formula	system	method	remark	result
TiO2(001) (anatase, hydroxylated, terminal OH at 4.7 nm⁻²)	surface Ti atom (bonded to 5 O, and to O of the adsorbate; 1.5 Å below the adsorbate-free surface's top heavy atom) beside the adsorbed product of the step O-H* + Ti(OMe)4 → O-Ti(OMe)3* + MeOH, coverage 0.78 per nm²	r2SCAN ΔSCF on r2SCAN+rVV10 geometries	its lab check passed, but had no case like this; the real surface's full reconstruction is left out; its calibration, in a metal, may not carry over; the product may have lower forms; less sure for a transition metal in a compound	core-level Ti 2p3/2 binding energy (from the vacuum level of the adsorbate-free surface, calibrated to one measured line) 463.39 eV
amorphous HfO2 between TiN(001) electrodes	Ti atom (bonded to 5 N at 2.01 to 2.16 Å; 2.2 Å from the defect's centre; in the electrode's outer plane) at an O vacancy (2.2 Å into the amorphous HfO2 from the electrode's outer plane) in a stack	LAK ΔSCF on r2SCAN geometries	atoms' shifts narrowly missed their lab check; one small model of the interface; the stack has a lower, rebuilt form; includes a wider rearrangement of the stack; atoms move off their sites	core-level Ti 2p3/2 binding energy (from the Fermi level, calibrated to one measured line) 454.96 eV; core-level Ti 2p binding-energy shift (relative to the mean line inside the electrode without the defect) -0.10 eV
pristine Ti(0001)	surface Ti atom (bonded to H and 9 Ti, and to N of the adsorbate; 0.1 Å above the adsorbate-free surface's top heavy atom) beside the adsorbed product of the step NH3 → NH2* + H* (NH3 dissociates at a bond to H), coverage 0.84 per nm²	RPBE ΔSCF on r2SCAN+rVV10 geometries	its lab check passed, but had no case like this; the product may have lower forms	core-level Ti 2p3/2 binding energy (from the Fermi level, calibrated to one measured line) 453.86 eV; core-level Ti 2p3/2 binding-energy shift (relative to the substrate's own line) 0.12 eV